DFT results

formula, space group, system, measured, theory, remark, formation enthalpy [eV]
nickel thiophosphate, C2/m, "neutral nickel vacancy (VNi), 30-atom cell, from the pure elements", -, vdW-DF2, doubtful: it includes the strain energy of another functional's geometry, 1.12
w-boron nitride, -, "neutral boron vacancy (VB), under +1.5% of biaxial strain in the (0001) plane, 48-atom cell, B-rich", -, GGA-PBE, -, 7.55
lautite (CuAsS), Pnma, "neutral native arsenic interstitial (As_i), 24-atom cell, from the pure elements", -, PET-MAD-S 1.6 (machine-learned potential), -, 2.46
Ga2S2Te, I41md, "neutral Te vacancy, 30-atom cell, from the pure elements", -, GGA-PBEsol, -, 2.05
rhombohedral antimony, R-3m, "neutral antimony vacancy (VSb), 32-atom cell, from the pure elements", "Sb (rhombohedral, R-3m): vacancy formation energy = 1.4 eV", PET-OMat-S (machine-learned potential), -, 1.38
C15 CaIr2, -, "neutral calcium vacancy (VCa), 24-atom cell, Ca-rich", -, GGA-PBEsol, -, 3.94
Ta2NbIr, Fm-3m, "neutral Ir-on-Nb antisite, 32-atom cell, from the pure elements", -, PET-MAD-S 1.6 (machine-learned potential), -, -0.45
Ta3AlC2, P63/mmc, "neutral Ta vacancy (3-fold site), 48-atom cell, from the pure elements", -, SevenNet-l3i5 (machine-learned potential), -, 3.13